Calculated properties

Task: estimate the a collision-limit estimate on r²SCAN-D4//PBE0-D3(BJ) result for the gas-phase reaction ZnH(OtBu) → Zn(OtBu) + H (remark: not checked against measurements).
Answer: upper-limit estimate of log10(k∞ / s⁻¹) at T = 200 °C -20.0, upper-limit estimate of log10(k∞ / s⁻¹) at T = 300 °C -13.6 and upper-limit estimate of log10(k∞ / s⁻¹) at T = 400 °C -9.1

Q: What does a collision-limit estimate on r²SCAN-D4//PBE0-D3(BJ) give for the gas-phase reaction Ca(iPr-fmd)2 → Ca(iPr-fmd) + iPr-fmd (iPr-fmd: N,N'-diisopropylformamidinato) (remark: not checked against measurements)?
A: The upper-limit estimate of log10(k∞ / s⁻¹) at T = 200 °C is -26.0, the upper-limit estimate of log10(k∞ / s⁻¹) at T = 300 °C is -17.8 and the upper-limit estimate of log10(k∞ / s⁻¹) at T = 400 °C is -12.0.